{"compound": "CsLiHgF6", "space_group": "P312", "system": "(11-20) facet, 5.5 Å film", "method": "PBEsol", "remark": "doubtful: the cells may differ in a second way, such as a distortion that only some of them made, so their differences needn't come from the stated change", "surface energy per unit area [J/m²]": 0.12}